According to PET-OMat-S (machine-learned potential), Mn3FeCo4 (Pmmm) has a mean atomic volume of 11.7 A^3/atom.
At the SOGGA level, Co$_{2}$TaY$_{2}$ (Immm, #71) (-3% equibiaxial strain in (001)) shows a mean atomic volume of 17.9 A^3/atom.
At the r²SCAN+rVV10 level, C$_{3}$H$_{3}$N$_{7}$S$_{3}$ (P$\bar{1}$, #2) shows a mean atomic volume of 13.3 A^3/atom.
At the PET-OMat-S (machine-learned potential) level, Al$_{4}$As$_{4}$GaInN$_{2}$ (C2/m, #12) shows a mean atomic volume of 15.8 A^3/atom.
At the r2SCAN level, Au$_{6}$InSn (P$\bar{6}$m2, #187) shows a mean atomic volume of 18.8 A^3/atom.
According to r2SCAN, Sn2LaPt (Cmcm) has a mean atomic volume of 24.6 A^3/atom.
According to PET-OMat-S (machine-learned potential), LiMnIrO6 (P-31c) has a mean atomic volume of 11.2 A^3/atom.
At the WC level, Co$_{2}$In$_{3}$ (P$\bar{3}$m1, #164) shows a mean atomic volume of 17.4 A^3/atom.
At the HSE06 level, chalcopyrite BCuS$_{2}$ (-0.8% equibiaxial strain in (100)) shows a mean atomic volume of 14.0 A^3/atom.
At the PBEsol level, RuCo7 (Pmmm) shows a mean atomic volume of 10.8 A^3/atom.
According to PBEsol, Au$_{2}$Ga$_{2}$In (P6$_{3}$/mmc, #194) (uniaxially strained by +1% along [0001]) has a mean atomic volume of 20.0 A^3/atom.
According to PET-OMAD-S (machine-learned potential), GaN$_{6}$Sc$_{3}$Y$_{2}$ (Pm, #6) has a mean atomic volume of 11.9 A^3/atom.